According to r2SCAN on HSE06 geometries, interstitial Be in c-elemental silicon (charge +1, spin 1/2, about D3d symmetry, nucleus: Si with 4 Si at 2.35 to 2.36 Å, 5.92 Å from the atom with the most spin, mean of 2 alike) has a net spin on the atom (in its Voronoi cell) of 0.008 electrons. According to r²SCAN, the N-vacancy pair (N_i–v_Mo) in Al8Mo3 (C2/m, monoclinic) (vacancy on the 2a Mo site, cell with β = 101°) has a relaxation volume (220-site supercell) of -0.8 Å³, a distance from the defect atom to the nearest Al atom of 1.91 Å and a distance from the N defect atom to the center of the vacant site of 1.57 Å. According to PBEsol, the band of the O-H stretch of hydrogen-bonded OH bonded to Ga and In (one mode per cell) at the reacting site before the step O-H* + O-SiH2(NHtBu)* → (O)2SiH2* + tBuNH2 (earlier: SiH2(NHtBu)2 binds at O-H and loses NHtBu as tBuNH2) on OH-terminated amorphous InGaZnO4 (6.9 OH nm⁻²) (1.2 nm² cell) (remark: not checked against measurements; one small patch, and a learned potential made the glass; rough, from few k-points) has an infrared intensity (per cell, summed over both in-plane directions) of 2000 km/mol. At the PBEsol ΔSCF on r2SCAN+rVV10 geometries level, a C atom (bonded to H and 2 C, and to 2 Ru of the surface; one of 2 alike) of intact adsorbed (2,4-dimethylpentadienyl)(ethylcyclopentadienyl)ruthenium on bare Ru(0001) (coverage 0.99 per nm²) (remark: not checked against measurements; partly dissociated, with a bond stretched by over 18%) shows a core-level C 1s binding-energy shift (relative to C bonded to H, 2 C and Ru in gaseous Ru(EtCp)(dmpd), a mean over 2 such atoms, after adding the adsorbate-free surface's work function) of 0.02 eV. According to TASK, vacant O site near the junction of HfO2 with the (001) surface of Ge (0.4 Å into the amorphous HfO2 from interface 1, the upper (001) face of Ge against HfO2) (remark: one site in one model; one charge is only metastable; includes a wider rearrangement of the stack; the carrier is trapped on other atoms nearby; the same calculation in HSE06 missed its lab check) has a transition level above valence band of Ge (+1/0) of -0.56 eV. At the r2SCAN+rVV10 with HSE06 band edges level, interstitial Ru in ordered GeSe0.25S0.75 (P-1, triclinic) (an ordered alloy) (remark: a lower state may be missing; a charge may not be stable) shows a zero phonon line (hole capture at charge -1) of 0.83 eV and a relaxation energy (hole capture at charge -1) of 0.51 eV. According to transition-state theory on HSE06-D3(BJ)//r2SCAN+rVV10 with a ωB97M-V cluster correction, the etch step (*Ge)(*GeH)2Ge(OCH3) + HCl(g) → (*Ge)(*GeH)GeCl(OCH3) + *GeH2 (HCl breaking the Ge-Ge chain bond) on H-terminated Ge(110) (one H per surface Ge atom) (1.36 nm² cell) (remark: r2SCAN+rVV10 missed its lab check on barriers) has a log10 of the rate of crossing the barrier in s⁻¹ (from the gas at 1 Torr, per free site, 25 °C) of -26.4, a log10 of the rate of crossing the barrier in s⁻¹ (from the gas at 1 Torr, per free site, 250 °C) of -13.8, a log10 of the rate of crossing the barrier in s⁻¹ (from the gas at 1 Torr, per free site, 600 °C) of -6.9, a log10 of the rate constant of crossing the barrier in s⁻¹ (from the adsorbed state, 25 °C) of -20.9, a log10 of the rate constant of crossing the barrier in s⁻¹ (from the adsorbed state, 250 °C) of -6.4 and a log10 of the rate constant of crossing the barrier in s⁻¹ (from the adsorbed state, 600 °C) of 1.3. According to r2SCAN-D4/SMD//B3LYP-D4, the aqueous cleavage of the Si-N bond of Si(NH2)2F-NHSiH3 (a cluster model of silicon nitride) by HF2⁻ (6 further explicit waters, etchant at 1 mol/L, associative path) (remark: this method missed its lab check) has a Gibbs energy of the third intermediate relative to the separated reactants (adduct, 25 °C) of -47.6 kJ/mol, a Gibbs energy of the fourth transition state relative to the separated reactants (2 H transfers, 25 °C) of -19.5 kJ/mol, a Gibbs energy of the fourth intermediate relative to the separated reactants (adduct, 25 °C) of -22.3 kJ/mol and a Gibbs energy of the fifth transition state relative to the separated reactants (Si-N breaks, 25 °C) of -4.6 kJ/mol. According to HSE06, the Sc-Si pair (Sc_Hf–Si_Hf) in monoclinic hafnium dioxide (charge -2, spin 1/2, about C1 symmetry, nucleus: Hf with 7 O at 2.03 to 2.25 Å, 3.44 Å from the atom with the most spin) (remark: the isotropic part lacks core polarization) has a principal ¹⁷⁷Hf hyperfine value (smallest in size) of 13.3 MHz, a principal ¹⁷⁷Hf hyperfine value (middle in size) of 13.7 MHz and a principal ¹⁷⁷Hf hyperfine value (largest in size) of 16.4 MHz. According to r²SCAN, CuAl2 (copper dialuminide) (I4/mcm, tetragonal) (C16 structure, in tension along [110], other stresses relaxed) (remark: the structure may change to another form before the highest stress; past the first instability in r2SCAN) has a distance between the Al-Al neighbours that the load stretches most (at 15% tensile strain) of 3.120 Å, a distance between the Al-Al neighbours that the load stretches most (at 17.5% tensile strain) of 3.174 Å, a distance between the Al-Al neighbours that the load stretches most (at 20% tensile strain) of 3.249 Å, a distance between the Al-Al neighbours that the load stretches most (at 22.5% tensile strain) of 3.315 Å, a distance between the Al-Al neighbours that the load stretches most (at 25% tensile strain) of 3.357 Å and a distance between the Al-Al neighbours that the load stretches most (at 26.2% tensile strain) of 3.390 Å. According to RPBE ΔSCF on r2SCAN+rVV10 geometries, a C atom (bonded to H, 2 C and O) of intact adsorbed iPrOH on clean Ta(110) (coverage 0.81 per nm²) (remark: at best metastable, as a reacted form is lower) has a core-level C 1s binding energy (from the Fermi level, calibrated to one measured line) of 286.58 eV. According to LAK on r2SCAN geometries, an In atom (bonded to 6 O at 2.07 to 2.31 Å) in amorphous InGaZnO_x (In/Ga/Zn molar ratio 5/1/6) (defect-free, quenched sample 6) (remark: such values missed their lab check, which had only other elements; a learned potential made the glass) has a quadrupole coupling C_Q of ¹¹⁵In of -202 MHz. According to LAK on r2SCAN geometries, an O atom (bonded to 4 In at 2.12 to 2.38 Å) in amorphous In-Zn mixed oxide with a molar In-to-Zn ratio of 2:1 (defect-free, quenched sample 4) (remark: such values missed their lab check; a learned potential made the glass) has a quadrupole coupling C_Q of ¹⁷O of -1.81 MHz. At the r2SCAN ΔSCF on r2SCAN+rVV10 geometries level, a surface Zn atom (bonded to 3 F and O, and to Cl of the adsorbate; 1.4 Å below the adsorbate-free surface's top heavy atom) beside reacted AlCl3 (split into AlCl2 (on F and O) and Cl (on Zn)) on fluorinated ZnO(10-10) (wurtzite) with F at 11.9 per nm² (coverage 0.75 per nm²) (remark: its lab check passed, but had no case like this; the surface is metastable, as it has a lower form; its calibration, in a metal, may not carry over; other products may be lower) shows a core-level Zn 2p3/2 binding energy (from the vacuum level of the adsorbate-free surface, calibrated to one measured line) of 1028.64 eV. According to HSE06 on r2SCAN geometries, an O atom (bonded to 1 In, 1 Ga and 2 Zn; to 2 In and 2 Zn without the defect; 3.79 Å from the defect) at an O vacancy (charge +2; the missing O was bonded to 1 In and 3 Zn; nearest metals Zn at 1.9 Å, Zn at 2.1 Å, In at 2.5 Å, Zn at 2.6 Å and Zn at 3.1 Å) in amorphous InGaZnO_x (In/Ga/Zn molar ratio 2/1/3) (remark: such values missed their lab check; a learned potential made the glass) has a quadrupole coupling C_Q of ¹⁷O of -2.49 MHz. At the LAK with a full core hole on r2SCAN geometries level, an O atom (neighbours Ga at 1.83 Å (which has 4 O), Zn at 1.90 Å (3 O), Zn at 1.96 Å (4 O)) in amorphous Ga-Zn oxide (Ga:Zn = 1:1) (defect-free, quenched sample 5, 1 eV broadening, energy scale calibrated to ZnO's measured peak) (remark: such values missed their lab check; a learned potential made the glass) shows an onset of the O K-edge absorption (where the cross-section reaches 0.25 Mb) of 531.94 eV, a centroid of the O K-edge absorption (over 528 to 548 eV) of 538.18 eV, a peak energy of the O K-edge absorption (1st of 3 peaks) of 533.7 eV, a peak energy of the O K-edge absorption (2nd of 3 peaks) of 537.3 eV and a peak energy of the O K-edge absorption (3rd of 3 peaks) of 543.2 eV.